formula  case  functional  remark  vacuum level at the polarization's positive face minus that at its negative face [eV]
freestanding Hf0.5Zr0.5O2 membrane with (001) faces and 6 cation layers, derived from the polar oIII polymorph (Pca2_1)  polar axis c, Hf and Zr in alternate planes, with 1 × (O replaced by N on the positive face and H⁺ added on the negative face) per 26 Å² cell  r2SCAN+rVV10  not checked against measurements; sensitive to the arrangement of H  1.52
freestanding HfO2 membrane with (011) faces and 8 cation layers, derived from the polar oIII polymorph (Pca2_1)  c as the polar axis, uptake of 4 H2O per surface plus transfer of 1 H⁺ from the positive to the negative surface, cell area 37 Å²  r2SCAN on r2SCAN+rVV10 geometries  not checked against measurements; some molecules are loosely bound and turn easily; sensitive to the arrangement of H  1.58